Calculations on interstitial N at a high-Σ asymmetric grain boundary in bcc Mo (Σ75, (3 -4 0)/(2 -11 10), 52.2°) (rank 3 among 147 sites, lowest MLIP energy first, solute density 0.67 nm⁻²) with RPBE (remark: not checked against measurements) yield a ΔE_seg (reference: solute at its most stable site in bulk Mo, negative = favourable) of -1.80 eV.